formula, space group, functional, a [Å], cell parameter along the b axis [Å], lattice constant c [Å], D_calc [g cm⁻³], nearest-neighbor distance averaged over all atoms [Å]
hafnium tantalum silicide (HfTaSi), "Ima2, no. 46", r²SCAN, 5.126, 6.335, 6.324, 12.53, 2.651